Calculated properties

formula; symmetry; case; functional; remark; result
ordered ZnSe0.25S0.75; No. 215; interstitial molybdenum atom (Mo_i), alloy with ordered site occupancies; r²SCAN with HSE06 band edges; a lower state may be missing; "ZPL for capture of a valence-band hole (initial charge state +1) 1.58 eV; lattice relaxation energy for hole capture by the +1 charge state 0.31 eV; mean phonon energy ħω for hole capture at q = +1 27 meV; Huang–Rhys factor S (lower bound, hole capture, q = +1) 11.5; classical hole capture barrier from the configuration coordinate diagram (initial charge +1) 1.27 eV; emission FWHM at 300 K for hole capture in charge state +1 0.31 eV"
alpha-molybdenum(IV) telluride; -; lead dopant on a molybdenum site (Pb_Mo); r²SCAN+rVV10 with HSE06 band edges; -; "ZPL for capture of a valence-band hole (initial charge state -1) 0.77 eV; lattice relaxation energy for hole capture by the -1 charge state 0.04 eV; emission FWHM at 300 K for hole capture in charge state -1 0.10 eV"
C; Fd-3m; interstitial Zn; r²SCAN with HSE06 band edges; "a lower state may be missing; not converged with the cell's size"; "ZPL for capture of a valence-band hole (initial charge state -1) 2.81 eV; lattice relaxation energy for hole capture by the -1 charge state 0.30 eV; mean phonon energy ħω for hole capture at q = -1 82 meV; Huang–Rhys factor S (lower bound, hole capture, q = -1) 3.7; classical hole capture barrier from the configuration coordinate diagram (initial charge -1) 5.22 eV; emission FWHM at 300 K for hole capture in charge state -1 0.39 eV"
3R-MoS2; R3m; Au on Mo's site; HSE; a charge may not be stable; "ZPL for capture of a valence-band hole (initial charge state -2) 1.10 eV; lattice relaxation energy for hole capture by the -2 charge state 0.05 eV; luminescence band maximum for radiative capture of a hole by the defect with charge -2 1.05 eV; emission FWHM at 300 K for hole capture in charge state -2 0.12 eV"
Al7BN8; No. 8; silver dopant on an aluminum site (Ag_Al), chemically ordered alloy, 4b site, 4 N neighbors, mean bond length 1.90 Å; DD-RSH-CAM; -; "ZPL position for electron capture by a center of charge -1 3.24 eV; lattice reorganization energy λ (e⁻ capture, initial q = -1) 0.68 eV; ⟨ħω⟩ (e⁻ capture, initial q = -1) 82 meV; lower bound on the electron–phonon coupling strength (Huang–Rhys S) for electron capture at defect charge -1 8.3; classical barrier for nonradiative electron capture in the -1 charge state 2.41 eV; Eem (radiative e⁻ capture, initial charge -1) 2.56 eV"
ordered Mg0.5Zn0.5Se; No. 115; interstitial chromium atom (Cr_i), alloy with ordered site occupancies; DD-RSH-CAM; "a lower state may be missing; this method missed its lab check on levels"; "ZPL position for electron capture by a center of charge +2 2.14 eV; lattice reorganization energy λ (e⁻ capture, initial q = +2) 0.64 eV; Eem (radiative e⁻ capture, initial charge +2) 1.50 eV; emission FWHM at 300 K for electron capture in charge state +2 0.44 eV"
ferroelectric LN; -; selenium dopant on an oxygen site (Se_O); r²SCAN with HSE06 band edges; -; "ZPL for capture of a valence-band hole (initial charge state 0) 2.66 eV; lattice relaxation energy for hole capture by the 0 charge state 0.97 eV; mean phonon energy ħω for hole capture at q = 0 57 meV; Huang–Rhys factor S (lower bound, hole capture, q = 0) 17.1; classical hole capture barrier from the configuration coordinate diagram (initial charge 0) 0.74 eV; emission FWHM at 300 K for hole capture in charge state 0 0.62 eV"
sphalerite (zinc(II) sulfide); -; scandium dopant on a zinc site (Sc_Zn); r²SCAN with HSE06 band edges + a polaron self-interaction correction; this method missed its lab check on levels; "ZPL for capture of a valence-band hole (initial charge state 0) 2.63 eV; lattice relaxation energy for hole capture by the 0 charge state 0.33 eV; mean phonon energy ħω for hole capture at q = 0 36 meV; Huang–Rhys factor S (lower bound, hole capture, q = 0) 9.1; classical hole capture barrier from the configuration coordinate diagram (initial charge 0) 4.04 eV; emission FWHM at 300 K for hole capture in charge state 0 0.33 eV"
ordered Mg0.5Zn0.5O; No. 26; molybdenum dopant on a magnesium site (Mo_Mg), alloy with ordered site occupancies; HSE; a less sure level; "ZPL position for electron capture by a center of charge +3 2.63 eV; lattice reorganization energy λ (e⁻ capture, initial q = +3) 1.19 eV; ⟨ħω⟩ (e⁻ capture, initial q = +3) 86 meV; lower bound on the electron–phonon coupling strength (Huang–Rhys S) for electron capture at defect charge +3 13.8; classical barrier for nonradiative electron capture in the +3 charge state 0.44 eV; Eem (radiative e⁻ capture, initial charge +3) 1.45 eV"
ordered Mg0.125Zn0.875Se; No. 216; platinum dopant on a magnesium site (Pt_Mg), alloy with ordered site occupancies; HSE; -; "ZPL for capture of a valence-band hole (initial charge state -1) 1.73 eV; lattice relaxation energy for hole capture by the -1 charge state 0.23 eV; mean phonon energy ħω for hole capture at q = -1 22 meV; Huang–Rhys factor S (lower bound, hole capture, q = -1) 10.7; classical hole capture barrier from the configuration coordinate diagram (initial charge -1) 2.39 eV; luminescence band maximum for radiative capture of a hole by the defect with charge -1 1.49 eV"
Zn2SnO4; P4122; Re on Sn's site; HSE; -; "ZPL for capture of a valence-band hole (initial charge state +1) 1.69 eV; lattice relaxation energy for hole capture by the +1 charge state 0.94 eV; mean phonon energy ħω for hole capture at q = +1 66 meV; Huang–Rhys factor S (lower bound, hole capture, q = +1) 14.2; classical hole capture barrier from the configuration coordinate diagram (initial charge +1) 0.15 eV; luminescence band maximum for radiative capture of a hole by the defect with charge +1 0.75 eV"
Ge4Se3S; P-1; Pd on Ge's site, an ordered alloy, on the 2i site with 1 S + 2 Se neighbours at a mean 2.53 Å; r²SCAN+rVV10 with HSE06 band edges; a charge may not be stable; "ZPL position for electron capture by a center of charge -1 0.77 eV; lattice reorganization energy λ (e⁻ capture, initial q = -1) 0.43 eV"
stibnite Sb2S3; Pnma; Nb on Sb's site, on the 4c site with 5 S neighbours at a mean 2.70 Å; HSE; -; "ZPL for capture of a valence-band hole (initial charge state +1) 0.99 eV; lattice relaxation energy for hole capture by the +1 charge state 0.37 eV; mean phonon energy ħω for hole capture at q = +1 29 meV; Huang–Rhys factor S (lower bound, hole capture, q = +1) 13.0; classical hole capture barrier from the configuration coordinate diagram (initial charge +1) 0.26 eV; luminescence band maximum for radiative capture of a hole by the defect with charge +1 0.62 eV"
Ge4SeS3; P-1; Ti on Ge's site, an ordered alloy, on the 2i site with 3 S neighbours at a mean 2.44 Å; r²SCAN+rVV10 with HSE06 band edges; this method missed its lab check on levels; "ZPL position for electron capture by a center of charge +1 0.95 eV; lattice reorganization energy λ (e⁻ capture, initial q = +1) 0.17 eV; ⟨ħω⟩ (e⁻ capture, initial q = +1) 31 meV; lower bound on the electron–phonon coupling strength (Huang–Rhys S) for electron capture at defect charge +1 5.4; classical barrier for nonradiative electron capture in the +1 charge state 0.91 eV; emission FWHM at 300 K for electron capture in charge state +1 0.23 eV"
ordered In0.25Al0.75As; No. 215; tin dopant on an indium site (Sn_In), alloy with ordered site occupancies; r²SCAN with HSE06 band edges; this method missed its lab check on levels; "ZPL for capture of a valence-band hole (initial charge state 0) 1.97 eV; lattice relaxation energy for hole capture by the 0 charge state 0.14 eV; mean phonon energy ħω for hole capture at q = 0 29 meV; Huang–Rhys factor S (lower bound, hole capture, q = 0) 4.7; classical hole capture barrier from the configuration coordinate diagram (initial charge 0) 6.20 eV; emission FWHM at 300 K for hole capture in charge state 0 0.21 eV"
rutile germanium oxide; -; interstitial silver atom (Ag_i); DD-RSH-CAM; "a lower state may be missing; this method missed its lab check on levels"; "ZPL for capture of a valence-band hole (initial charge state +1) 2.67 eV; lattice relaxation energy for hole capture by the +1 charge state 1.61 eV; mean phonon energy ħω for hole capture at q = +1 61 meV; classical hole capture barrier from the configuration coordinate diagram (initial charge +1) 0.18 eV; luminescence band maximum for radiative capture of a hole by the defect with charge +1 1.07 eV; emission FWHM at 300 K for hole capture in charge state +1 0.81 eV"